First-principles data

aqueous [AsCl2(OH)] complex, singlet trigonal-pyramidal species by B3LYP-D4/C-PCM with no outer waters => shortest bond length from As to Cl 2.237 Å, longest bond length from As to Cl 2.271 Å, bond length from As to hydroxide 1.794 Å